Computed values

formula & symmetry & system & functional & remark & ⁷³Ge hyperfine principal value A$_1$ (ordered by increasing magnitude) [MHz] & germanium-73 hyperfine tensor eigenvalue with the middle absolute value [MHz] & largest-magnitude principal value of the ⁷³Ge hyperfine tensor [MHz] \\
\hline
diamond-cubic Ge & Fd-3m & Au on Ge's site, at the measured lattice, charge 0, spin 1/2, about Cs symmetry, nucleus: Ge with 4 Ge at 2.45 to 2.49 Å, 4.55 Å from the atom with the most spin, mean of 2 alike & hybrid DFT (HSE06) & sensitive to the k-mesh; rough, as it's sensitive to the k-mesh; the isotropic part lacks core polarization & -3.50 & -3.72 & -6.63 \\